Simulation summary

With SevenNet-l3i5 (machine-learned potential), we obtain for Sc2AgCuCl8 (No. 81) an elastic constant C44 of 2.62 GPa.